First-principles data

CaV₁.₅Al₀.₅O₄ (P2₁/c), randomly mixed alloy / r2SCAN+U / energy of mixing: 8.7 meV/atom / enthalpic interaction parameter: 0.162 eV per shared site / D_calc: 4.47 g/cm^3 / departure of the cell volume from Vegard's law (positive if larger): 0.1 %